| crystal | case | theory | ²⁷Al CQ [MHz] | net spin within the atom's Voronoi cell [electrons] |
|---|---|---|---|---|
| wurtzite aluminium nitride | magnesium–titanium defect pair (Mg_Al–Ti_Al), charge +1, spin 1/2, about Cs symmetry, nucleus: Al with 4 N at 1.87 to 1.91 Å, 1.91 Å from the atom with the most spin, mean of 2 alike | PBEsol on HSE06 geometries | 4.59 | 0.000 |